{"formula": "trigonal lithium hexafluorozirconate", "xc": "the Bethe-Salpeter equation for an X-ray absorption spectrum (on r2SCAN's bands)", "cross-section at the first peak of the F K edge by the Bethe-Salpeter equation [Mb]": 1.23}
{"formula": "tantalum iron germanide (TaFeGe)", "sg": "No. 62", "xc": "r2SCAN", "ratio of the second-greatest to the greatest of the three principal plasma energies": 0.96, "share of sunlight that a flat surface absorbs [%]": 45, "transmittance of daylight through a film 200 nm thick [%]": 0.00, "plasmonic quality −ε1/ε2 at 555 nm": 0.00, "reflectance at 555 nm [%]": 49, "contrast of the reflectance between polarisations at 555 nm [points]": 1}
{"formula": "Co₂Ni₄Cu intermetallic", "sg": "No. 166", "case": "gap: HSE06, wavelength: 365, period: 100, width: 30, height: 150", "xc": "Meep, on PBEsol", "wire-grid extinction ratio at 365 nm [dB]": 25.2, "wire-grid transmittance at 365 nm [%]": 71}
{"formula": "iron vanadium oxide (FeV₂O₆)", "sg": "No. 15", "xc": "r2SCAN+U, with HSE06's ε∞", "highest vibration at Γ, with the longitudinal shift [cm⁻¹]": 1011, "largest principal refractive index": 2.11}
{"formula": "Ga₄SnSb₂Se", "sg": "No. 121", "xc": "QSGW", "least direct gap by QSGW [eV]": 0.80}
{"formula": "sodium copper fluoride (NaCu₃F₇)", "sg": "No. 15", "xc": "r2SCAN+U", "largest atomic moment [μB]": 0.80, "magnetisation [T]": 0.00, "lead of parallel spins over the best other order [meV per magnetic atom]": -18}
{"formula": "H-phase Ti₂AlC", "case": "spin-orbit: if heavy", "xc": "r2SCAN", "phonon-limited resistivity at 300 K along the best direction in r2SCAN, with any correction for spin-orbit coupling [μΩ cm]": 8.37, "ratio of the highest to the lowest resistivity by direction in r2SCAN, with any correction for spin-orbit coupling": 3.95, "phonon-limited resistivity at 77 K by Ziman's formula in r2SCAN, with any correction for spin-orbit coupling [μΩ cm]": 0.66, "rise of the phonon-limited resistivity with temperature at 300 K [% per K]": 0.449, "Drude lifetime of the electrons at 300 K in r2SCAN, with any correction for spin-orbit coupling [fs]": 28.1, "plasma energy in r2SCAN, with any correction for spin-orbit coupling [eV]": 3.95}
{"formula": "DyAlCO", "sg": "P63mc", "xc": "r2SCAN+rVV10", "volume [Å³/atom]": 13.3}